Simulation summary

According to RPBE ΔSCF on r²SCAN+rVV10 geometries, a surface Mo atom (bonded to 10 Mo, and to C and Co of the adsorbate; level with the adsorbate-free surface's top heavy atom) beside the adsorbed product of the step CoCp(CO)2 → Co(C5H5)(CO)* + CO* on clean Mo(110) surface (adsorbed at a surface density of 0.89 × 10¹⁴ per cm²) (remark: its lab check passed, but had no case like this; the product may have lower forms) has a Mo 3d5/2 core-level binding energy relative to E_F (calibrated against one experimental peak) of 227.83 eV and a Mo 3d5/2 core-level shift with respect to the substrate line of -0.07 eV.